DFT results

According to PET-OMat-S (machine-learned potential), Ti3CN2 in P21/m ((001) plane strained biaxially by -2%) has a strain energy E_s of 13.57 meV per atom and a mean in-plane stress σ_∥ (positive = tensile) of -11.40 GPa. According to PW91, ordered In0.4Ga0.6As in R3m ((0001) plane strained biaxially by +2%) has a strain energy E_s of 7.485 meV per atom and a mean in-plane stress σ_∥ (positive = tensile) of 2.195 GPa.